{"compound": "CrI6TlV", "space_group": "P312", "method": "HSE06", "me* [m_0]": 0.97}